According to vdW-DF-C09, orthorhombic LaLuZrGa2 in F222 (remark: doubtful: it includes the strain energy of another functional's geometry) has a ΔE_mix vs. I4/mmm LaLu2Ga2 and I4/mmm LaZr2Ga2 of 36.73 meV atom⁻¹.